| Crystal | Space group | Case | Functional | Remark | Total magnetic moment per atom [Bohr magnetons per atom] | measured |
|---|---|---|---|---|---|---|
| tetragonal Cr$_3$Al$_4$ | I4/mmm, No. 139 | - | PBEsol | - | 0.27 | - |
| tetragonal LiFeSe$_2$ | I$\bar{4}$2d, No. 122 | - | r2SCAN | not the ground state; doubtful: it relaxed to a cell whose proportions differ from the given one's by over 8% | 1.23 | - |
| D03 Fe$_3$Al | - | +0.75% uniaxial strain along [110] | LDA | - | 1.27 | unstrained Fe3Al (Fm-3m): saturation moment per atom 1.3 μB |
| orthorhombic Co$_2$Ni$_2$Cu$_3$ | Imm2, No. 44 | at 16 GPa | r2SCAN | - | 0.67 | - |
| orthorhombic BaSr$_2$FeO$_5$ | Immm, No. 71 | spins ferromagnetic | SCAN+rVV10 | doubtful: the k-mesh, or the interpolation on it, may be too coarse | 0.31 | - |
| trigonal Cs2UI6 | P-3m1 | - | PBEsol+U | - | 0.22 | - |
| monoclinic V$_2$Nb$_2$S$_5$Se$_3$ | Pm, No. 6 | spins alternating (001) planes | SOGGA11 | - | 0.06 | - |
| tetragonal SrCrO$_2$ | P4/mmm, No. 123 | - | PBE0 | - | 0.00 | - |
| UNiSn5 | P4/mmm | - | HSEsol | - | 0.38 | - |
| tetragonal YCo$_2$P$_2$ | I4/mmm, No. 139 | - | PBEsol | - | 0.24 | - |
| rhombohedral VSe$_2$ | R3m, No. 160 | - | rev-vdW-DF2 | - | 0.12 | - |
| monoclinic RuAlO$_4$ | P2$_1$/c, No. 14 | - | HSE06 | doubtful: a missing or small moment may come from starting with too little spin, or none | 0.17 | - |